O_i point defect near the interface of a-HfO₂ on a-InGaZn₄O₇, inside the amorphous HfO₂ film, 2.4 Å off interface 1, +2 state bonded to 3 hafnium and 1 oxygen, -2 state bonded to 4 hafnium by HSE (remark: one site in one model; the defect moves or rebonds away from this site; this method missed its lab check) -> ε(+2/0) − E_VBM, a-InGaZn₄O₇ 1.18 eV, trap level (+2/0) below EC of a-InGaZn₄O₇ 1.30 eV, ε(+2/0) − E_VBM, a-HfO₂ 0.99 eV, trap level (+2/0) below EC of a-HfO₂ 4.56 eV